Computed values

Calculations on Ni2IrSn4 (C2/m) with DFT (r2SCAN) yield a DOS at the Fermi level of 0.46 per eV per atom. Calculations on AcIr<sub>3</sub>Ge<sub>2</sub> (P6/mmm) with DFT (r2SCAN) yield a density of states at the Fermi level with spin-orbit coupling of 0.23 per eV per atom.